VTe3 [P21/m] by r2SCAN+rVV10 -> total magnetic moment per atom 0.00 μB per atom
VCo2Rh [P4/mmm] by r2SCAN meta-GGA -> mean V spin magnetic moment including the spin polarization it induces 1.09 Bohr magnetons, mean Co spin magnetic moment including the spin polarization it induces 1.46 Bohr magnetons